crystal  symmetry  case  method  remark  result
trigonal Nb2HfN3  #164  -  AM05  -  cell volume per atom 11 Å^3/atom
monoclinic Hg5PbS6  #6  -  DFT-PBE  -  mean bond length between the Pb site and its 4 nearest neighbours 2.833 angstrom
K2MnO3  Cmcm  -  PBE+U  -  cell volume per atom 16 Å^3/atom
tetragonal GeSi3  #115  ε_biax = +1.5% in the (100) plane  DFT-r2SCAN  -  calculated lowest direct bandgap 0.734 eV
PrAu2Al2  P4/nmm  -1.5% biaxial strain in the (110) plane  DFT-PBEsol  -  cell volume per atom 20 Å^3/atom
YZr2Ni3Al3  Ima2  -  DFT-PBEsol  doubtful: it includes the strain energy of another functional's geometry  E_form -0.6 eV per atom
orthorhombic Ge2Sn3O10  #65  -  MACE-MPA-0 (machine-learned potential)  -  shear modulus (VRH average) 98.49 GPa; polycrystalline Young's modulus (Hill) 251.2 GPa
Ni2AuAg  Pmm2  -  DFT-r2SCAN  -  DOS within ~0.2 eV of EF 1.043 states/eV per atom; average electron speed at the Fermi level 2.739 10⁵ m/s; spin polarization ratio near the Fermi energy -70.64 %; maximum spin magnetic moment on a single atom 0.569 Bohr magnetons